DFT results

r²SCAN + transition-state theory with r²SCAN vibrations gives Al2Ti (Cmmm) (exact stoichiometry, axes chosen so that b > a) (remark: this method missed its lab check on diffusion in compounds; a lower path may exist) a local Arrhenius slope at 300 °C, as an activation energy, of the net-transport (not tracer) diffusivity of Al in the a direction of 2.92 eV, a log₁₀ of the a-axis Al diffusivity for net mass transport (not the tracer diffusivity) in cm²/s at 100 °C of -40.9, a log₁₀ of the a-axis Al diffusivity for net mass transport (not the tracer diffusivity) in cm²/s at 300 °C of -27.1, a log₁₀ of the a-axis Al diffusivity for net mass transport (not the tracer diffusivity) in cm²/s at 400 °C of -23.3, a D0 of Al along the a axis for net transport (not tracer diffusion) of 0.03 cm²/s and an activation volume ΔV* of the net-transport diffusion coefficient of Al along a (not the tracer coefficient) of 0.90 atomic volumes. r²SCAN + transition-state theory with r²SCAN vibrations gives Al2La (Fd-3m) (stoichiometric composition) (remark: this method missed its lab check on diffusion in compounds; a lower path may exist) an Ea of the net-transport (non-tracer) diffusivity of Al at 300 °C of 2.31 eV, a log10 of the mass-transport (non-tracer) diffusion coefficient of Al in cm²/s at 100 °C of -32.9, a log10 of the mass-transport (non-tracer) diffusion coefficient of Al in cm²/s at 300 °C of -22.1, a log10 of the mass-transport (non-tracer) diffusion coefficient of Al in cm²/s at 400 °C of -19.1, a pre-exponential factor of the net-transport (not tracer) diffusion coefficient of Al of 0.02 cm²/s and a Va of D_Al (net-transport diffusivity, not tracer) of 0.96 atomic volumes. PBEsol + transition-state theory with r²SCAN vibrations predicts that HfAl (Cmcm) (0.2 atomic percent excess hafnium) (remark: the same calculation in r2SCAN missed its lab check on diffusion in compounds; a lower path may exist) has an activation energy for net-transport (non-tracer) diffusion of Al along the c axis at 300 °C of 2.39 eV, a log10 of the mass-transport (non-tracer) diffusion coefficient of Al along the c axis in cm²/s at 100 °C of -35.4, a log10 of the mass-transport (non-tracer) diffusion coefficient of Al along the c axis in cm²/s at 300 °C of -24.5 and a log10 of the mass-transport (non-tracer) diffusion coefficient of Al along the c axis in cm²/s at 400 °C of -21.3. PBEsol + transition-state theory with r²SCAN vibrations gives platinum dialuminide (PtAl2) (Fm-3m) (0.2 atomic percent excess aluminum) (remark: the same calculation in r2SCAN missed its lab check on diffusion in compounds; a lower path may exist) an Ea of the net-transport (non-tracer) diffusivity of Al at 300 °C of 1.29 eV, a log10 of the mass-transport (non-tracer) diffusion coefficient of Al in cm²/s at 100 °C of -20.4, a log10 of the mass-transport (non-tracer) diffusion coefficient of Al in cm²/s at 300 °C of -14.3 and a log10 of the mass-transport (non-tracer) diffusion coefficient of Al in cm²/s at 400 °C of -12.6. RPBE + transition-state theory with r²SCAN vibrations gives Ni2Al3 (P-3m1) (0.2 at.% excess Ni) (remark: the same calculation in r2SCAN missed its lab check on diffusion in compounds; leaves out a mechanism that could be faster; a lower path may exist) an Ea of Al net-transport diffusivity (not tracer) at 300 °C, ⊥ c of 2.86 eV, a common logarithm of the basal-plane net-transport diffusivity (not the tracer value) of aluminum in cm²/s at 100 °C of -41.1, a common logarithm of the basal-plane net-transport diffusivity (not the tracer value) of aluminum in cm²/s at 300 °C of -27.6 and a common logarithm of the basal-plane net-transport diffusivity (not the tracer value) of aluminum in cm²/s at 400 °C of -23.8. r²SCAN + transition-state theory with r²SCAN vibrations gives ScAl (Pm-3m) (0.2 at.% excess Al) (remark: this method missed its lab check on diffusion in compounds; a lower path may exist) an Ea of the net-transport (non-tracer) diffusivity of Al at 300 °C of 1.53 eV, a log10 of the mass-transport (non-tracer) diffusion coefficient of Al in cm²/s at 100 °C of -27.4, a log10 of the mass-transport (non-tracer) diffusion coefficient of Al in cm²/s at 300 °C of -20.2, a log10 of the mass-transport (non-tracer) diffusion coefficient of Al in cm²/s at 400 °C of -18.2, a pre-exponential factor of the net-transport (not tracer) diffusion coefficient of Al of 2e-07 cm²/s and a Va of D_Al (net-transport diffusivity, not tracer) of 1.11 atomic volumes. PBEsol + transition-state theory with r²SCAN vibrations predicts that CuAl (C2/m) (Al-rich by 0.2 at.%, β = 125°) (remark: the same calculation in r2SCAN missed its lab check on diffusion in compounds; leaves out a mechanism that could be faster; a lower path may exist) has a local Arrhenius slope at 300 °C, as an activation energy, of the net-transport (not tracer) diffusivity of Al in the a direction of 1.66 eV, a log₁₀ of the a-axis Al diffusivity for net mass transport (not the tracer diffusivity) in cm²/s at 100 °C of -24.1, a log₁₀ of the a-axis Al diffusivity for net mass transport (not the tracer diffusivity) in cm²/s at 300 °C of -17.2 and a log₁₀ of the a-axis Al diffusivity for net mass transport (not the tracer diffusivity) in cm²/s at 400 °C of -14.9. RPBE + transition-state theory with r²SCAN vibrations gives Cu3Al (Pmmn) (0.2 at.% Al excess, a < b) (remark: the same calculation in r2SCAN missed its lab check on diffusion in compounds; leaves out a mechanism that could be faster; a lower path may exist) a local Arrhenius slope at 300 °C, as an activation energy, of the net-transport (not tracer) diffusivity of Al in the a direction of 1.56 eV, a log₁₀ of the a-axis Al diffusivity for net mass transport (not the tracer diffusivity) in cm²/s at 100 °C of -24.4, a log₁₀ of the a-axis Al diffusivity for net mass transport (not the tracer diffusivity) in cm²/s at 300 °C of -17.4 and a log₁₀ of the a-axis Al diffusivity for net mass transport (not the tracer diffusivity) in cm²/s at 400 °C of -15.3. RPBE + transition-state theory with r²SCAN vibrations gives Ni5Al3 (Cmmm) (0.2 at.% Al excess, a < b) (remark: the same calculation in r2SCAN missed its lab check on diffusion in compounds; a lower path may exist) an activation energy for net-transport (non-tracer) diffusion of Al along the c axis at 300 °C of 2.60 eV, a log10 of the mass-transport (non-tracer) diffusion coefficient of Al along the c axis in cm²/s at 100 °C of -35.9, a log10 of the mass-transport (non-tracer) diffusion coefficient of Al along the c axis in cm²/s at 300 °C of -24.3 and a log10 of the mass-transport (non-tracer) diffusion coefficient of Al along the c axis in cm²/s at 400 °C of -20.8. PBEsol + transition-state theory with r²SCAN vibrations gives Al3V (I4/mmm) (0.2 at.% excess V, D022 structure) (remark: the same calculation in r2SCAN missed its lab check on diffusion in compounds; a lower path may exist) an Ea of Al net-transport diffusivity (not tracer) at 300 °C, ⊥ c of 2.17 eV, a common logarithm of the basal-plane net-transport diffusivity (not the tracer value) of aluminum in cm²/s at 100 °C of -31.4, a common logarithm of the basal-plane net-transport diffusivity (not the tracer value) of aluminum in cm²/s at 300 °C of -21.1 and a common logarithm of the basal-plane net-transport diffusivity (not the tracer value) of aluminum in cm²/s at 400 °C of -18.3. r²SCAN + transition-state theory with r²SCAN vibrations gives ZrAl (Cmcm) (0.2 atomic percent excess aluminum) (remark: this method missed its lab check on diffusion in compounds; a lower path may exist) an activation energy for net-transport (not tracer) diffusion of Al along the b axis at 300 °C of 3.69 eV, a log₁₀(Db / cm² s⁻¹) for net Al transport at 100 °C (non-tracer) of -50.6, a log₁₀(Db / cm² s⁻¹) for net Al transport at 300 °C (non-tracer) of -33.2, a log₁₀(Db / cm² s⁻¹) for net Al transport at 400 °C (non-tracer) of -28.4, a pre-exponential factor of the net-transport (non-tracer) diffusion coefficient of Al along the b axis of 0.2 cm²/s and an activation volume for net-transport (non-tracer) diffusion of Al along the b axis of 0.21 atomic volumes.